ordered Ge0.125Si0.875 (space group #215)
functional: HSE06 hybrid DFT
calculated minimum vertical gap between the valence and conduction bands: 0.95 eV
calculated SOC-corrected band gap: 0.92 eV